## clean Ge(001)-2×1, strained by −1.5% in its plane, reaction SiH2Cl2(g) → SiHCl2* + H* (dissociative adsorption) at the two atoms of one dimer (bare Ge and bare Ge), 2.48 nm² cell
r2SCAN+rVV10 results
Si-Ge distance at the transition state (a bond that the reaction forms): 2.63 Å
H-Ge distance at the transition state (a bond that the reaction forms): 1.73 Å
Si-H distance at the transition state (a bond that the reaction breaks): 1.69 Å
lower bound on the transition state's imaginary frequency: 84 cm-1

## hydrogen-terminated Si(001)-2×1 surface, reaction Si2H6(g) + H* → Si2H5* + H2(g) (exchange with a surface group; the molecule's Si atom gives one of its own H atoms to the leaving group, and takes the surface's) at a surface Ge atom next to Ge, periodic surface cell, 2.36 nm²
r2SCAN+rVV10 results
Si-Ge distance at the transition state (a bond that the reaction forms): 3.78 Å
Si-H distance at the transition state (a bond that the reaction forms): 2.68 Å
H-H distance at the transition state (a bond that the reaction forms): 1.09 Å
Si-H distance at the transition state (a bond that the reaction breaks, shorter of two): 1.55 Å
Si-H distance at the transition state (a bond that the reaction breaks, longer of two): 1.65 Å
Ge-H distance at the transition state (a bond that the reaction breaks): 1.54 Å